Computed values

With r²SCAN+rVV10, we obtain for tetragonal Mn2TeO6 (space group P4_2/mnm, tetragonal) a magnetic moment of 0.00 Bohr magnetons per atom.

With r2SCAN, we obtain for monoclinic Cu2(OH)3Cl (space group C2/m, monoclinic) a magnetic moment of 0.00 Bohr magnetons per atom.

Calculations on triclinic CuVF8 (space group P-1, triclinic) with r²SCAN+U yield an atomic volume of 13.0 Å^3/atom.

With r²SCAN+U, we obtain for cubic Ca2MnTeO6 (space group Fm-3m, cubic) an atomic volume of 12.5 Å^3/atom.

Calculations on tetragonal GeO2 (space group I4/m, tetragonal) with HSE06 yield a computed band gap E_g of 5.05 eV. Measurements on GeO2 (rutile, P42/mnm) find a band gap of 4.68 eV.

With r2SCAN, we obtain for hexagonal Rb2OsNbO6 (space group P6_3mc, hexagonal) a calculated density of 6.30 g cm⁻³ and an atomisation energy per atom of 5.34 eV/atom.

Calculations on hexagonal Ti6SnBSb (space group P-6, hexagonal) (no spin) with r2SCAN yield an E_f of -0.54 eV/atom.

With PBEsol+DMFT at 600 K with a fixed double counting, we obtain for SrNi5 (space group P6/mmm) (double counting: fixed, kelvin: 600) a magnetic-ion character at the poorer band edge in DMFT, set to 0 if gapless or if a wide band determines the gap of 0.0 %.

Calculations on rhombohedral PbCdBr4 (space group R-3m, rhombohedral) with HSE06+D3 yield a computed band gap E_g of 3.33 eV.

Calculations on monoclinic BaBe(BF4)F3 (space group P2_1, monoclinic) with PBE yield an atomic volume of 13.9 Å^3/atom.

With r2SCAN, we obtain for orthorhombic KTcCuH9 (space group Amm2, orthorhombic) an atomic volume of 10.8 Å^3/atom.

With r2SCAN, we obtain for Lu2O2Te (space group I4/mmm) a G-modulus of 45 GPa and a modulus of elasticity in tension of 115 GPa.

Calculations on orthorhombic Rb2PdBr3F (space group Amm2, orthorhombic) with r²SCAN+rVV10 yield an atomic volume of 29.9 Å^3/atom.

Calculations on rhombohedral CaLu2O4 (space group R-3m, rhombohedral) with r2SCAN yield a calculated density of 8.23 g cm⁻³, a signed distance to the hull of all other phases (positive above) of 63 meV/atom and an atomisation energy per atom of 6.77 eV/atom. Experiment gives CaLu2O4 (CaFe2O4 type, Pnma) a density of 8.09 g/cm³ (single crystal, X-ray diffraction).

Calculations on triclinic V4Si2O11 (space group P1, triclinic) with PBE+U yield a calculated density of 3.99 g cm⁻³.

With HSE06, we obtain for cubic LiTl2CoCl6 (space group Fm-3m, cubic) a computed band gap E_g of 2.37 eV.

Calculations on orthorhombic K2CuF4 (space group Cmce, orthorhombic) with r2SCAN (remark: the magnetic order is undecided) yield a highest magnetic moment on any atom of 0.76 Bohr magnetons, a magnetization of 0.11 T and an energetic preference for ferromagnetism over the lowest-lying alternative ordering of 0.0 meV per magnetic atom.

Calculations on Cs5CuO2S (space group P4/mmm) with r²SCAN+rVV10 yield an atomic volume of 34.5 Å^3/atom.

Calculations on rhombohedral La3Mg4Cd4 (space group R-3m, rhombohedral) with r2SCAN yield a B_0 of 41 GPa.

With r2SCAN, we obtain for orthorhombic MnCuAu (space group Pnma, orthorhombic) a highest magnetic moment on any atom of 3.99 Bohr magnetons, a magnetization of 1.08 T, an abs((N_↑ − N_↓)/(N_↑ + N_↓)) at E_F of 7 % and an energetic preference for ferromagnetism over the lowest-lying alternative ordering of 28 meV per magnetic atom.

Calculations on monoclinic BeB2O4 (space group Cc, monoclinic) with r2SCAN yield a calculated density of 3.15 g cm⁻³ and an atomisation energy per atom of 6.62 eV/atom.

Calculations on MgPdIn (space group I4mm) with r²SCAN+rVV10 yield an atomic volume of 17.8 Å^3/atom.

Calculations on triclinic TiPO3F3 (space group P-1, triclinic) (no spin) with r²SCAN+rVV10 yield a calculated density of 3.03 g cm⁻³ and an atomisation energy per atom of 5.53 eV/atom.

With r2SCAN, we obtain for NdThRu3Si3 (space group P4/nmm) a G-modulus of 66.7 GPa and a modulus of elasticity in tension of 169 GPa.

With PBE, we obtain for orthorhombic Li9Mn2N8 (space group Pmm2, orthorhombic) a highest magnetic moment on any atom of 0.20 Bohr magnetons, a magnetization of 0.05 T, an abs((N_↑ − N_↓)/(N_↑ + N_↓)) at E_F of 79 % and an energetic preference for ferromagnetism over the lowest-lying alternative ordering of 6 meV per magnetic atom.

With r2SCAN, we obtain for Ga8O11 (space group P21/m) a calculated density of 5.92 g cm⁻³, an atomisation energy per atom of 4.83 eV/atom and a density of states at the Fermi energy of 0.01 per eV per atom.

Calculations on Sr2CuFeO6 (space group Fm-3m) with r²SCAN+U yield a magnetic moment of 0.00 Bohr magnetons per atom.

With r2SCAN, we obtain for tetragonal ScBN2 (space group I-42d, tetragonal) a magnetic moment of 0.00 Bohr magnetons per atom.

With r²SCAN+rVV10, we obtain for CsAgCd3Te4 (space group Cm) (no spin) an E_f of -0.57 eV/atom.

Calculations on tetragonal Cs2FeIF6 (space group P4/m, tetragonal) with r²SCAN+U yield a highest magnetic moment on any atom of 4.05 Bohr magnetons, a magnetization of 0.00 T and an energetic preference for ferromagnetism over the lowest-lying alternative ordering of -37 meV per magnetic atom.

With r²SCAN+rVV10, we obtain for rhombohedral RbTi(CO3)2 (space group R-3m, rhombohedral) a B_0 of 61 GPa.

With r2SCAN, we obtain for 1T-VCl2 a highest magnetic moment on any atom of 2.44 Bohr magnetons, a magnetization of 0.00 T and an energetic preference for ferromagnetism over the lowest-lying alternative ordering of -48 meV per magnetic atom.